| Crystal | Space group | System | observed | Method | Result |
|---|---|---|---|---|---|
| platinum scandium indium telluride Pt2ScInTe5 | P3m1, No. 156 | - | - | r2SCAN+rVV10 | heat of formation -0.64 eV atom⁻¹ |
| In2SiTe5 | P2221, No. 17 | - | - | r2SCAN+rVV10 | density 5.33 g/cm^3; energy above the lowest-energy combination of other phases 39 meV per atom; E_coh 3.11 eV atom⁻¹ |
| copper oxide CuO | Pbcm, No. 57 | - | CuO (C2/c): formation enthalpy -157 kJ/mol, or -0.814 eV/atom (298 K) | r2SCAN+U+rVV10 | heat of formation -0.79 eV atom⁻¹ |
| zirconium titanium nickel arsenide ZrTi2Ni3As | P1, No. 1 | spin polarization neglected | - | DFT (r2SCAN) | heat of formation -0.58 eV atom⁻¹ |
| MnFe(PO4)2 | Pmc21 | - | - | r2SCAN+U | maximum altermagnetic spin splitting 0.13 eV; average altermagnetic spin splitting 0.015 eV; energy gain of the most stable altermagnetic configuration over the lowest non-altermagnetic one 1.1 meV per magnetic atom |
| VSn2O4F | P-1, No. 2 | - | - | r2SCAN+rVV10 | heat of formation -2.07 eV atom⁻¹ |
| Pd3As2S6 | P-3m1 | - | - | hybrid DFT (HSE06) | calculated VBM–CBM gap 0.86 eV |
| ReGaLaSrO6 | R3, No. 146 | - | - | hybrid DFT (HSE06) | cell volume per atom 12.1 Å^3/atom |
| calcium titanium oxide CaTiO2 | R-3m, No. 166 | - | - | r2SCAN+U | cell volume per atom 12.0 Å^3/atom |
| ytterbium molybdenum nitride Yb2MoN4 | P21/c, No. 14 | - | - | DFT (r2SCAN) | density 8.30 g/cm^3; energy above the lowest-energy combination of other phases 53 meV per atom; E_coh 5.19 eV atom⁻¹; Fermi-level density of states 0.42 per eV per atom |
| WZn3As4 | P-1 | - | - | r2SCAN+rVV10 | cell volume per atom 19.2 Å^3/atom |
| NbGaSbO5 | Pbam, No. 55 | - | - | r2SCAN+rVV10 | cell volume per atom 12.4 Å^3/atom |